Calculations on O at a subsurface interstitial site of Si-terminated NbSi2(10-12) (O coverage 9.8 atoms/nm² (10 per cell), most weakly bound atom at its most stable site 2.15–4.3 Å below the surface, the rest staying adsorbed) with rev-vdW-DF2 (remark: the layer reconstructs the surface, and other reconstructions may be lower) yield an O vibrational frequency (lowest of three modes, frozen lattice) of 292 cm⁻¹, an O vib. freq. (fixed host, 2nd highest of 3 modes) of 343 cm⁻¹ and a frozen-host frequency of the hardest of the three vibrational modes of the oxygen atom of 643 cm⁻¹.